Simulation summary

ordered Cd₀.₈Zn₀.₂S (space group R3m, no. 160)
functional: evGW0
calculated electronic band gap: 2.58 eV

SrWN₃ (space group P1, no. 1)
functional: HSE06
calculated electronic band gap: 1.98 eV

NaPd₂Te₃ (space group R3̄m, no. 166)
functional: r2SCAN
calculated electronic band gap: 0.00 eV

CuMgGaSe₃ (space group Cm, no. 8)
functional: r2SCAN+rVV10
calculated electronic band gap: 0.60 eV

Ca3RhGa3 (space group Imm2)
functional: r2SCAN
calculated electronic band gap: 0.00 eV

Ce11O20 (space group P-1)
functional: HSE06
calculated electronic band gap: 0.08 eV

Na3Y3(BO3)4 (space group P63mc)
functional: r2SCAN+rVV10
calculated electronic band gap: 3.39 eV

Tl2GeS3 (space group P-1)
functional: HSE06
calculated electronic band gap: 2.60 eV
experiment: band gap = 2.3 eV

ScTeBr (space group Pmmn, no. 59)
functional: HSE06
calculated electronic band gap: 1.36 eV

YMoO₃ (space group Pnma, no. 62)
functional: r2SCAN+U+rVV10
calculated electronic band gap: 3.10 eV

YGa₃N₄ (space group Cm, no. 8)
functional: HSE06
calculated electronic band gap: 2.49 eV

Ba₂GeAs₂ (space group P2₁/c, no. 14)
functional: HSE06
calculated electronic band gap: 0.91 eV

Ca₂Mn(OH)₆ (space group P2₁/c, no. 14)
functional: r2SCAN+U
calculated electronic band gap: 2.75 eV

ordered Sn₀.₈₇₅Ge₀.₁₂₅O₂ (space group Immm, no. 71)
functional: HSE06
calculated electronic band gap: 2.84 eV

LaAsP (space group P2₁/c, no. 14)
functional: HSE06
calculated electronic band gap: 0.30 eV

BaLu₂Te₄ (space group Pnma, no. 62)
functional: HSE06
calculated electronic band gap: 1.33 eV